First-principles data

When Pb2SrCaS4 (P2/m) is calculated with HSE06, the average S-site bond length (6 nearest neighbors) is 2.968 Å.

We ran GGA-PBEsol on BiSb3S6 (C2/c) (remark: doubtful: the cells may differ in a second way, such as a distortion that only some of them made, so their differences needn't come from the stated change) and found that its average S-site bond length (6 nearest neighbors) is 2.916 Å.